Calculated properties

| crystal | space group | system | method | volume [Å^3/atom] |
|---|---|---|---|---|
| RuPdSi4 | No. 166 | - | GGA-PBEsol | 15.3 |
| BaSrZr2O6 | No. 123 | +1.6% uniaxial strain along [100] | GGA-PBEsol | 14.5 |
| Sc2VN3 | No. 164 | +1.2% uniaxial strain along [11-20] | PET-OMAD-S (machine-learned potential) | 10.1 |
| YLu3Ni4Sb4 | No. 215 | at 12 GPa | r²SCAN | 18.5 |